- Hf3ZrS6Se2 (Pm, #6): PBE+D3(BJ) hole effective mass (harmonic mean over directions) 0.400 m_0, VRH shear modulus G 27.79 GPa, Hill-averaged Young's modulus 67.37 GPa
- CdZnS2 (P3m1, #156): GGA-PBEsol hole effective mass (harmonic mean over directions) 0.405 m_0
- YAlO3 (Imma), +1% biaxial strain in the (001) plane: GGA-PBEsol (remark: doubtful) hole effective mass (harmonic mean over directions) 1.039 m_0
- Li2CdZnF6 (R3, #146), (11-20) in-plane biaxial strain of -1%: GGA-PBEsol (remark: doubtful) hole effective mass (harmonic mean over directions) 4.087 m_0